First-principles data

We ran ωB97M-V//ωB97X-D3(BJ) on gaseous TeH(hmds) (name: (bis(trimethylsilyl)amido)hydridotellurium) and found that its weight of Te-centered 5p orbitals in the vertical-ionization hole orbital is 92 % and its RMS radius of the orbital vacated by vertical ionization is 1.8 Å.